First-principles data

At the r2SCAN molecular dynamics level, one impact of a neutral 50 eV Xe atom on HfO<sub>2</sub>(-111) (monoclinic, fluorinated, 18.3 F/nm²) (θ = 0°, impact point 0.1 Å from the uppermost Hf atom, impact parameter 0.54 Å to an F at +1.8 Å and 0.10 Å to an Hf at 0 Å relative to the top, T<sub>s</sub> = 0 K) (remark: one trajectory, not a mean) shows a peak recoil kinetic energy of any single F atom in the slab of 14.80 eV.